First-principles data

1. HfO2 (space group Pca21), Mg on Hf's site next to Zr on Hf's site: r2SCAN (0/-2) level relative to the valence band maximum 0.51 eV
2. ScI3 (space group R-3), Al on Sc's site: r2SCAN+rVV10 with HSE06 band edges (+1/0) level relative to the valence band maximum 0.16 eV, (+1/0) level's depth below the conduction band minimum 2.88 eV, (0/-1) level relative to the valence band maximum 2.67 eV, (0/-1) level's depth below the conduction band minimum 0.37 eV
3. MgCu4Sn-type Ni₄MgLa, (110) surface, top layer a half-occupied layer of Ni, then LaMgNi₂: r2SCAN work function 3.60 eV
4. CaTlSCl (space group R3m): r2SCAN+rVV10 computed VBM–CBM gap 2.82 eV
5. Zn₂Li₃SbO₆ (space group C2/m), silicon dopant on an antimony site (SiSb): HSE06 (0/-1) level relative to the valence band maximum 0.92 eV, (0/-1) level's depth below the conduction band minimum 3.63 eV
6. RuCa₄O₆ (space group R3̄c), (101̄1) surface, top layer O, then 2 Ca, from the bulk band edges: r2SCAN valence band maximum below the vacuum level 2.50 eV
7. Cu₂O₃ (copper(III) oxide) (space group Fdd2), oxygen-site vacancy (VO), 16b site (0.02, 0.33, 0.12): r2SCAN with HSE06 band edges (remark: further charges may be stable) (+2/+1) level relative to the valence band maximum 1.17 eV, (+2/+1) level's depth below the conduction band minimum 0.37 eV, (+1/0) level relative to the valence band maximum 1.54 eV, (+1/0) level's depth below the conduction band minimum 0.01 eV
8. RhV (space group Cmmm), (110) surface, top layer V, then Rh: r2SCAN γ_surf 2.43 J/m2
9. 3C-silicon carbide, sulfur interstitial migration, q=+2: HSE06 (remark: this method missed its lab check) migration energy for three-dimensional diffusion 2.49 eV
10. MoPrO₄Br (space group P1̄), (001) surface, top layer O, then Br and Mo: r2SCAN γ_surf 0.48 J/m2
11. Na₃BP₂ (space group P2₁/c), phosphorus-site vacancy (VP), 4e (0.45, 0.06, 0.73): HSE06 (remark: further charges may be stable) (+1/0) level relative to the valence band maximum 1.82 eV, (+1/0) level's depth below the conduction band minimum 0.79 eV, (0/-1) level relative to the valence band maximum 2.34 eV, (0/-1) level's depth below the conduction band minimum 0.26 eV
12. BaZn2 (space group C2/c), (20-1) surface, ending in Zn over Ba: r2SCAN tensile surface stress τ averaged over in-plane directions 0.9 N/m